DFT results

At the r²SCAN level, Sc6GaP2S3 [C2/m, No. 12] shows a principal component of the electric field gradient at the gallium site of 6.80 ×10²¹ V/m², a quadrupole asymmetry parameter for gallium of 0.55, a Ga quadrupolar coupling magnitude of 28.1 MHz, a Ga NQR frequency ν_NQR (highest line) of 14.7 MHz, a principal component of the electric field gradient at the phosphorus site of -0.29 ×10²¹ V/m² and a quadrupole asymmetry parameter for phosphorus of 0.86.